{"formula": "Zr6RuIr5", "sg": "P2/m", "case": "193Ir Mössbauer spectrum", "xc": "r2SCAN meta-GGA", "mean isomer shift δ with respect to metallic iridium [mm/s]": 1.41}
{"formula": "Ni21Zn2B20", "sg": "#139", "xc": "r2SCAN meta-GGA", "ε_2 at 0.5 eV excluding the intraband (Drude) term": 61, "ε_2 at 0.75 eV excluding the intraband (Drude) term": 33, "ε_2 at 1 eV excluding the intraband (Drude) term": 28, "ε_2 at 1.25 eV excluding the intraband (Drude) term": 26, "ε_2 at 1.5 eV excluding the intraband (Drude) term": 18, "ε_2 at 2 eV excluding the intraband (Drude) term": 14}
{"formula": "MgNiPdZn", "sg": "#119", "xc": "r2SCAN meta-GGA", "real part of the dielectric function at 633 nm": -6.4, "imaginary dielectric function ε_2(633 nm)": 14}
{"formula": "Rb3CuBr5", "sg": "#97", "xc": "r²SCAN+U+rVV10", "μ_0M_s [T]": 0.038}
{"formula": "Nb13W3", "sg": "#38", "xc": "r2SCAN meta-GGA", "Fermi-level DOS including spin-orbit effects [per eV per atom]": 1.18, "cohesive energy per atom with spin-orbit coupling (SOC) [eV/atom]": 6.59}
{"formula": "Mg2GaSi", "sg": "#38", "xc": "r2SCAN meta-GGA", "n(Ga 4s) per atom summed over filled states": 1.4, "Ga 4s-band center vs. E_F (occupied states) [eV]": -6.96, "n(Ga 4p) per atom summed over filled states": 3.1, "Ga 4p-band center vs. E_F (occupied states) [eV]": -3.43, "n(Si 3p) per atom summed over filled states": 3.7, "Si 3p-band center vs. E_F (occupied states) [eV]": -3.30}
{"formula": "KTlIn2Te4", "sg": "I422", "xc": "r²SCAN+rVV10", "V_zz at the K nucleus [×10²¹ V/m²]": 0.64, "asymmetry parameter of the electric field gradient at K": 0.00, "abs(C_Q) for K [MHz]": 0.931, "highest ν_NQR(K) [MHz]": 0.466, "V_zz at the Tl nucleus [×10²¹ V/m²]": 2.60, "asymmetry parameter of the electric field gradient at Tl": 0.00}
{"formula": "Zr2RuSi2", "sg": "#127", "xc": "r2SCAN meta-GGA", "Si–Si nearest-neighbor distance [Å]": 2.43, "d_NN(Ru–Si) [Å]": 2.46, "d_NN(Zr–Si) [Å]": 2.69}
{"formula": "Ag2GeS3", "sg": "#36", "xc": "r2SCAN meta-GGA", "C44 [GPa]": 12.3, "C55 [GPa]": 14.2, "C66 [GPa]": 13.7}
{"formula": "Ag2AlF5", "sg": "#63", "xc": "r2SCAN meta-GGA", "n(Ag 4d) per atom summed over filled states": 9.9, "mean energy of the filled silver 4d states measured from the valence band edge [eV]": -1.04, "n(Al 3p) per atom summed over filled states": 0.5, "mean energy of the filled aluminum 3p states measured from the valence band edge [eV]": -5.40, "n(F 2p) per atom summed over filled states": 5.7, "mean energy of the filled fluorine 2p states measured from the valence band edge [eV]": -4.14}
{"formula": "CaAlPaO5", "sg": "#15", "xc": "r2SCAN meta-GGA", "mean Bader basin volume V_Bader of Ca [Å³]": 13.2, "mean Bader basin volume V_Bader of Al [Å³]": 3.6, "mean Bader basin volume V_Bader of Pa [Å³]": 15.5, "mean Bader basin volume V_Bader of O [Å³]": 16.6}
{"formula": "LaMn3Ge2", "sg": "#194", "xc": "r2SCAN meta-GGA", "real part of the dielectric function at 633 nm": 4.1, "imaginary dielectric function ε_2(633 nm)": 14}